In experiments on Sr2Si5N8 (Pmn21), the optical gap is 4.4 eV (approximate, reflection spectrum). QSGW gives orthorhombic Sr2Si5N8 (space group Pmn21) (at the r2SCAN geometry) a calculated VBM–CBM gap of 6.04 eV.
r2SCAN0 gives tetragonal KIO4 (space group I41/a) a calculated VBM–CBM gap of 5.83 eV.
Experiment gives Bi4Ge3O12 (I-43d) a band gap of 4.1 eV (eulytite, 298 K, approximate value). DD-r2SCANH with spin-orbit coupling predicts that Bi4Ge3O12 (space group I-43d) (on the r2SCAN structure) has a calculated VBM–CBM gap of 5.43 eV.
hybrid DFT (HSE06) predicts that EuF3 (space group Pnma) has a calculated VBM–CBM gap of 4.95 eV.